{"formula": "monoclinic MgAlGaO4", "sg": "No. 8", "xc": "rev-vdW-DF2", "remark": "doubtful: it includes the strain energy of another functional's geometry", "ΔH_mix relative to MgAl2O4 (R3m) and MgGa2O4 (R3m) [meV/atom]": -12.38}